First-principles data

Q: What does hybrid DFT (HSE06) give for a substitutional Rh impurity at the Hf site (Rh_{Hf}) in ZrHfO4 (space group Pc) (net spin 0 μB at charge -3 and 1 μB at charge -4, in a metastable form at charge -3) (remark: it has rearranged away from the named sites; one charge is never the lowest (negative U))?
A: The (-3/-4) defect level above the top of the valence band is 4.75 eV and the (-3/-4) defect level below the bottom of the conduction band is 0.87 eV.

Task: estimate the TASK on r2SCAN geometries result for BP (F-43m) at 6.25% Si occupancy of the B site (2.7×10²¹ Si atoms per cm³) (periodic array of neutral dopants, at the undoped r2SCAN lattice, no spin-orbit coupling) (remark: the same calculation in HSE06 missed its lab check).
Answer: calculated shift in band-gap energy when the undoped host is given as many electrons, balanced by a uniform positive background charge -0.038 eV, m*_opt (undoped host + jellium, same electron concentration) 0.416 m0 and bare plasma frequency ω_p of the dopant-free host with equally many electrons in jellium 2.98 eV

Q: What does DFT (r2SCAN) give for an O atom (bonded to 3 Ga; 2.72 Å from the defect) at interstitial H (charge -1; as a hydroxyl; nearest metals Ga at 2.4 Å, Ga at 2.4 Å, Ga at 2.6 Å, Ga at 2.6 Å and Ga at 2.6 Å) in amorphous Ga2O3 (a-Ga2O3) (remark: such values missed their lab check; a learned potential made the glass; metals trap two of the electrons; includes a lasting rearrangement of the glass)?
A: The ¹⁷O C_Q is 5.37 MHz and the quadrupolar asymmetry is 0.06.

Task: estimate the r2SCAN+rVV10 result for an isolated tungsten adatom on the (111) surface of rhodium subjected to 1.5% tensile biaxial strain (remark: not checked against measurements; the slab's magnetism may be an artefact).
Answer: activation energy for adatom hopping along the easiest direction 0.472 eV